Simulation summary

* amorphous InGaZnO4 (cooled at 3 K/ps), O atom (bonded to 2 In and 2 Ga; 3.84 Å from the defect) at interstitial H (charge -1; as a hydroxyl; nearest metals Ga at 2.4 Å, Ga at 2.5 Å, Zn at 2.5 Å, Ga at 2.6 Å and In at 2.7 Å): HSE06 on r²SCAN geometries (remark: such values missed their lab check; a learned potential made the glass; metals trap two of the electrons, and in HSE06 such forms are almost never as stable as charge +1; includes a lasting rearrangement of the glass) C_Q (e²qQ/h) of ¹⁷O -3.41 MHz